Calculated properties

CCSD(T)//ωB97X-D3(BJ) gives the formation of MoO2(SiHBrCl)Br from MoO2Br2 and SiHCl via gas-phase insertion (remark: the same calculation in ωB97M-V missed its lab check on activation energies; its basis overbinds saddles with such heavy atoms, so the barrier is probably too low) an enthalpy of the singlet transition state for step 2 of 2 relative to the separated reactants at 298 K of -147.2 kJ/mol.

CCSD(T)//ωB97X-D3(BJ) predicts that the gas-phase formation of RhBrCl2 and BBr2Cl from RhCl3 and BBr3 via ligand exchange (remark: not checked against measurements; a ground state's spin is unsure; a lower saddle may exist; its basis overbinds saddles with such heavy atoms, so the barrier is probably too low) has an enthalpy of the singlet transition state for step 2 of 2 relative to the separated reactants at 298 K of -95.5 kJ/mol.

PW6B95-D3(BJ)//ωB97X-D3(BJ) predicts that the gas-phase ligand exchange Rh(EtCp)(chd) + Al(CH3)3 → Rh(CH3)(chd) + Al(EtCp)(CH3)2 (chd: 1,3-cyclohexadiene) (remark: not checked against measurements) has an enthalpy of the singlet transition state for step 1 of 2 relative to the separated reactants at 298 K of 44.4 kJ/mol.

PBE0-D3(BJ)//ωB97X-D3(BJ) gives NbBr5 + Al(N(CH3)2)3 → Nb(N(CH3)2)Br4 + Al(N(CH3)2)2Br (ligand exchange, gas phase) (remark: not checked against measurements) an enthalpy of the singlet transition state for step 2 of 2 relative to the separated reactants at 298 K of -104.7 kJ/mol.

r2SCAN-D4//ωB97X-D3(BJ) predicts that RhCl3 + Al(N(CH3)2)3 → Rh(N(CH3)2)Cl2 + Al(N(CH3)2)2Cl (ligand exchange, gas phase) (remark: not checked against measurements; a ground state's spin is unsure; spin-contaminated) has an enthalpy of the singlet transition state for step 2 of 2 relative to the separated reactants at 298 K of -168.8 kJ/mol.

ωB97M-V//ωB97X-D3(BJ) predicts that the gas-phase formation of MoO2(CH3)2 and Al(CH3)2Cl from MoO2(CH3)Cl and Al(CH3)3 via ligand exchange (remark: not checked against measurements; the saddle lies below the separated products; part of the path wasn't followed, so the barrier may be higher) has a singlet TS enthalpy at 298 K with respect to the isolated reactants of -49.5 kJ/mol.

CCSD(T)//ωB97X-D3(BJ) predicts that the gas-phase ligand exchange PtCl2(CO)2 + GeH4 → PtHCl(CO)2 + GeH3Cl (remark: not checked against measurements; its basis overbinds saddles with such heavy atoms, so the barrier is probably too low) has an enthalpy of the singlet transition state for step 1 of 2 relative to the separated reactants at 298 K of 96.6 kJ/mol.

ωB97M-V//ωB97X-D3(BJ) gives the gas-phase ligand exchange between Ir(acac)(CO)2 and AlH(CH3)2 yielding IrH(CO)2 and Al(acac)(CH3)2 (acac: acetylacetonate) (remark: not checked against measurements; a lower saddle may exist) an enthalpy of the singlet transition state for step 2 of 2 relative to the separated reactants at 298 K of -133.1 kJ/mol.

ωB97M-V//ωB97X-D3(BJ) predicts that the gas-phase silylation Pt(CH3)2(CO)2 + Si2H6 → Pt(SiH3)(CH3)(CO)2 + SiH3CH3 (remark: not checked against measurements; a far lower saddle may exist) has an enthalpy of the singlet transition state for step 2 of 2 relative to the separated reactants at 298 K of 79.0 kJ/mol.

PW6B95-D3(BJ)//ωB97X-D3(BJ) gives the gas-phase ligand exchange MoO2I2 + Al(N(CH3)2)3 → MoO2(N(CH3)2)I + Al(N(CH3)2)2I (remark: not checked against measurements) an enthalpy of the singlet transition state for step 1 of 2 relative to the separated reactants at 298 K of -50.4 kJ/mol.

ωB97M-V//ωB97X-D3(BJ) predicts that the gas-phase formation of Ta(OH)4Br and HBr from Ta(OH)3Br2 and H2O by protonolysis (remark: this method missed its lab check on activation energies) has an enthalpy of the singlet transition state for step 1 of 2 relative to the separated reactants at 298 K of -15.4 kJ/mol.

PBE0-D3(BJ)//ωB97X-D3(BJ) predicts that the gas-phase formation of ZrHF3 and SiHCl2F from ZrF4 and SiH2Cl2 via ligand exchange (remark: not checked against measurements) has an enthalpy of the singlet transition state for step 2 of 2 relative to the separated reactants at 298 K of 66.6 kJ/mol.

ωB97M-V//ωB97X-D3(BJ) predicts that the gas-phase ligand exchange Ti(N(CH3)2)3Cp + Zn(C2H5)2 → Ti(N(CH3)2)2(C2H5)Cp + Zn(N(CH3)2)(C2H5) (remark: not checked against measurements; part of the path wasn't followed, so the barrier may be higher) has a singlet TS enthalpy at 298 K with respect to the isolated reactants of 70.4 kJ/mol.

r2SCAN-D4//ωB97X-D3(BJ) predicts that the gas-phase oxidative addition Rh(EtCp) + H2S → RhH(EtCp)(SH) (remark: the same calculation in ωB97M-V missed its lab check on activation energies) has an enthalpy of the transition state at 298 K relative to the separated reactants for step 2 of 2 on the triplet pathway of -139.4 kJ/mol.

PW6B95-D3(BJ)//ωB97X-D3(BJ) gives the gas-phase oxygen transfer Ir(EtCp)(CO) + N2O → IrO(EtCp)(CO) + N2 (remark: the same calculation in ωB97M-V missed its lab check on activation energies; strong spin-orbit coupling is left out; a far lower saddle may exist) an enthalpy of the singlet transition state for step 1 of 2 relative to the separated reactants at 298 K of -34.8 kJ/mol.

r2SCAN-D4//ωB97X-D3(BJ) predicts that the gas-phase formation of Mo(CH2CHCH2)3Cl and CH3CHCH2 from Mo(CH2CHCH2)4 and HCl by protonolysis (remark: the same calculation in ωB97M-V missed its lab check on activation energies) has an enthalpy of the singlet transition state for step 1 of 2 relative to the separated reactants at 298 K of 67.2 kJ/mol.